Q: What does r²SCAN+rVV10 give for the reaction RuCpEt(CO)2 → Ru(C5H5)Et(CO)* + CO* (RuCpEt(CO)2 = dicarbonyl(cyclopentadienyl)(ethyl)ruthenium) at a full inhibitor layer of bis(dimethylamino)dimethylsilane (bound by SiMe2(NMe2)2 → SiC4H12N* + C2H6N*; 1.1 per nm²), less one molecule per cell, on bare TiN(100) surface (1.78 nm² surface unit cell) (remark: an unconfirmed saddle; other bonds change too)?
A: The Ru–C distance of the forming or breaking bond in the activated complex is 2.44 Å and the C–Ti distance of the forming or breaking bond in the activated complex is 2.07 Å.

Q: What does r²SCAN+rVV10 give for the reaction Ru(tmm)(CO)3 → Ru(tmm)(CO)2* + CO* (Ru(tmm)(CO)3 = tricarbonyl(trimethylenemethane)ruthenium) at a full inhibitor layer of 1,2,4-triazole (bound by triazole → C2H2N3* + ½ H2; 5.4 per nm²) on Cu(111) (clean surface) (1.48 nm² surface unit cell) (remark: a spectator ligand has slipped on or left its metal; the inhibitors move aside, over an unknown barrier)?
A: The Ru–C distance of the forming or breaking bond in the activated complex is 3.11 Å and the C–Cu distance of the forming or breaking bond in the activated complex is 2.89 Å.